We ran ωB97M-V/C-PCM//B3LYP-D4 on the reaction of HF with SiH2(OH)–Ge(GeH3)3 (model compound for SiGe) that cleaves the Si–Ge linkage in aqueous solution (associative attack at 1 molar etchant, with 3 more water molecules included explicitly) (remark: this method missed its lab check; the change with temperature is unreliable; ωB97M-V's barriers for Ge and SiGe are far above those from measured etch rates) and found that its log10 of the Eyring rate per bond in s⁻¹ (80 °C, 1 mol/L of etchant) is 0.8.
We ran r²SCAN+rVV10 on amorphous AlN (remark: a learned potential made the glass) and found that its calculated gap with tail states is 2.77 eV.
When NH3 on Cu(111) (0.9 nm² surface supercell) is calculated with rev-vdW-DF2, the work function (1.1 per nm²) is 4.05 eV, the mean Bader charge per adsorbate (1.1 per nm²) is 0.11 e, the work function (2.2 per nm²) is 3.35 eV, the mean Bader charge per adsorbate (2.2 per nm²) is 0.07 e, the work function (3.3 per nm²) is 2.92 eV and the mean Bader charge per adsorbate (3.3 per nm²) is 0.04 e.
When the CH3NH* fragmentation step giving CH3* + NH* on an Ir(111) slab is calculated with harmonic transition-state theory on rev-vdW-DF2 (remark: this method missed its lab check on barriers), the log10 of the forward rate constant in s⁻¹ (200 °C) is -4.0, the log10 of the forward rate constant in s⁻¹ (300 °C) is -0.9, the log10 of the forward rate constant in s⁻¹ (400 °C) is 1.2 and the log10 of the backward rate constant in s⁻¹ (300 °C, per site at unit coverages) is -5.0.
When the band of the rock of NH2 bonded to Si (the highest in wavenumber of 3 such; one mode per cell) at the reacting site after the step N-H* + Hf(NMe2)4 → N-Hf(NMe2)3* + HNMe2 on β-Si3N4(0001) with NH2 and NH coverages of 6.0 and 6.0 nm⁻² (1.5 nm² supercell) is calculated with DFT (PBEsol) (remark: not checked against measurements; the product may have lower forms), the infrared intensity (per cell, field normal to the surface) is 4.7 km/mol.
When the Ge_B defect in zinc-blende boron phosphide (space group No. 216) (charge state +1) is calculated with HSE06 (partly with r²SCAN force constants) + T-matrix (remark: not checked against measurements; from a small supercell, whose images affect the defect strongly), the resonant phonon-scattering frequency is 4.9 THz.
When a C atom (in CF; bonded to F, and to O and Al of the surface) of reacted CF2 (split into CF (on Al and O) and F (on Al)) on bare alpha-Al2O3 (0001) (0.73 nm⁻² coverage) is calculated with PBEsol ΔSCF on r²SCAN+rVV10 geometries (remark: not checked against measurements; other products may be lower; less sure, as electrons probably drifted into a level that the hole pulls down), the core-level C 1s binding-energy shift (relative to C bonded to 2 F in gaseous CF2) is -4.54 eV.
We ran HSE06 + Boltzmann transport with a constant mean free path on Fe3Al2Si4 (space group Cmcm) (r2SCAN structure, axes a < c < b) (remark: the same calculation in r2SCAN missed its lab check; so anisotropic that a polycrystal's value can lie far from the mean; numerically unsure, as it hardly conducts in one direction) and found that its apparent carrier density from the size of the mean Hall coefficient at 295 K is 0.231 ×10²² cm⁻³.
We ran r²SCAN+rVV10 on the etch step HF(g) → F (on 1 Hf) + H (on 1 O) (HF splitting its H-F bond, starting over Hf and O) on amorphous HfO2 with 6.7 F per nm² (1.19 nm² cell) (remark: not checked against measurements; one patch of a glass that a learned potential made; the surface is metastable, as it has a lower form) and found that its adsorption energy before reaction (negative if bound) is -0.65 eV, its reaction energy (from the separated reactants to the product) is -1.23 eV and its energy of the same dissociation (from the separated reactants to its lowest product found, which may be bonded otherwise than in the equation) is -1.30 eV.
We ran HSE06 on r²SCAN geometries on an O atom (bonded to 1 In, 1 Ga and 1 Zn at 1.80 to 2.11 Å) (the lower in coupling of 2 such) in amorphous In-Ga-Zn-O (In:Ga:Zn = 3:2:1) (pristine structure from quench run 2) (remark: such values missed their lab check; a learned potential made the glass) and found that its quadrupole coupling C_Q of ¹⁷O is -3.82 MHz.
We ran r²SCAN+rVV10 on the reaction O(surface) + H2S(g) → S(surface) + H2O(g) on S-substituted wurtzite ZnO(10-10) (0.7 O per nm² replaced, starting from the bare surface) (surface unit cell of 1.34 nm²) (remark: not checked against measurements) and found that its mean reaction energy (from zero up to this coverage) is -1.22 eV.
We ran DFT (r2SCAN) on Cu at the (11-24)[1-100] symmetric tilt grain boundary of hcp Ru (most open Ru substitutional site, solute coverage 1/0.65 nm⁻²) (remark: this method missed its lab check) and found that its segregation energy from a substitutional site in bulk Ru (negative if bound) is -0.60 eV.
When the N2 interstitial in amorphous Ga-Zn oxide with a cation ratio of Ga:Zn = 5:1 (void-adjacent site where it sits as molecular N2 in charge state 0, neither N bonded to a metal, EF at the CBM, relative to N2 gas) is calculated with DFT (r2SCAN) (remark: a learned potential made the glass; not checked against measurements; without dispersion; one site in one model), the formation energy (charge 0) is 1.12 eV.
We ran HSE06 ΔSCF on r²SCAN geometries on a metal with a share of the trapped electrons at an O vacancy (charge 0) in amorphous Ga2O3 (remark: not checked against measurements; a learned potential made the glass; some sites include a lasting rearrangement of the glass) and found that its core-level Ga 2p binding-energy shift (relative to its element's mean in the defect-free film, mean over 33 sites where that is Ga) is -0.32 eV, its core-level Ga 2p binding-energy shift (relative to its element's mean in the defect-free film, lowest of 33 sites where that is Ga) is -1.01 eV, its core-level Ga 2p binding-energy shift (relative to its element's mean in the defect-free film, highest of 33 sites where that is Ga) is 0.23 eV, its scatter (1σ) of the core-level Ga 2p binding-energy shift (over 33 sites where that is Ga) is 0.33 eV, its core-level Ga 2p binding-energy shift (relative to its element's mean in the defect-free film, mean over the 22 sites where it's bonded to 3 O) is -0.26 eV and its core-level Ga 2p binding-energy shift (relative to its element's mean in the defect-free film, mean over the 10 sites where it's bonded to 4 O) is -0.42 eV.
We ran r²SCAN+rVV10 on single Cr atom on freestanding 1H-MoSe2 monolayer with one Se vacancy in the top Se layer (remark: this method missed its lab check) and found that its binding energy (at its deepest site, against the free atom, positive if bound) is 2.92 eV, its energy relative to the free atom (at the transition state for passing through) is 0.14 eV, its energy relative to bulk Cr (at its deepest site) is 0.83 eV, its energy relative to bulk Cr (at the transition state for passing through) is 3.89 eV, its energy relative to an adatom on the pristine sheet (at its deepest site) is -1.77 eV and its energy relative to an adatom on the pristine sheet (at the transition state for passing through) is 1.29 eV.
When an O atom (bonded to 2 Ga and 1 Zn; 3.91 Å from the defect) at an O vacancy (charge +2; the missing O was bonded to 2 Ga and 1 Zn; nearest metals Ga at 2.1 Å, Ga at 2.7 Å, Zn at 2.7 Å, Ga at 3.4 Å and Zn at 3.9 Å) in a-InGaZnO4 obtained at a quenching rate of 270 K ps⁻¹ is calculated with DFT (r2SCAN) (remark: not checked against measurements; a learned potential made the glass; without the cell's charged background, about 0.2 eV higher per unit of positive charge; with the core hole its sign may differ), the initial-state O 1s binding-energy shift (relative to its element's mean in the defect-free film) is 0.14 eV and the initial-state O 1s binding-energy shift (relative to the same atom without the defect) is 0.51 eV.